First-principles data

free-standing (001) slab of polar orthorhombic (Pca21) ZrO2 with 6 cation layers, polarization along the c axis, 1×2 cell, 2 added OH⁻ ions on the positive face and 2 added H⁺ ions on the negative face, 1 Al_Zr with 1 F_O in the 53 Å² cell, dopants in the outer cation layer of the positive polar surface | PBEsol on r²SCAN+rVV10 geometries (remark: the same calculation in r2SCAN+rVV10 missed its lab check; includes a rearrangement of a face with the dopants in the middle) | segregation energy relative to the film center (negative = favorable): -0.799 eV per Al
α-Al2O3, Cl_O-N_O associate, energetically preferred configuration in each charge state | hybrid DFT (HSE06) (remark: not checked against measurements) | change in defect formation energy at -1.5% volumetric strain under hydrostatic deformation, charge state 0: 338 meV | change in defect formation energy at +1.5% volumetric strain under hydrostatic deformation, charge state 0: -330 meV | change in defect formation energy at -2% biaxial strain in the (001) plane for charge state 0: 711 meV | change in defect formation energy at +2% biaxial strain in the (001) plane for charge state 0: -686 meV | strain-induced shift in formation energy for the lowest-energy defect orientation, uniaxial stress along [100], -1% strain, q = 0: 106 meV | strain-induced shift in formation energy for the lowest-energy defect orientation, uniaxial stress along [100], +1% strain, q = 0: -137 meV